DFT results

At the LDA level, CaMoS4 (I41/a) shows a hole effective mass (harmonic mean over directions) of 0.990 m₀, an arithmetic mean of the Voigt and Reuss shear moduli of 13.99 GPa, a Young's modulus E in the Hill approximation of 38.36 GPa, an elastic modulus C$_{11}$ of 76.82 GPa and an elastic modulus C$_{12}$ of 40.04 GPa.
According to r2SCAN, In3Al3PAs5 (P3m1) has a CBM effective mass of 0.10 m₀.
At the HISS level, Cs2PtCl2Br2 (Pmm2) (-2% biaxial strain in the (001) plane) shows a frequency of the lowest Γ-point optical mode (negative values denote imaginary frequencies) of 49.50 1/cm.
According to r2SCAN, BiSbO$_3$ (Pna2$_1$, #33) (-1.5% uniaxial strain parallel to [100]) (remark: without LO-TO splitting) has a highest phonon wavenumber at q = 0 (without LO–TO splitting) of 669 1/cm.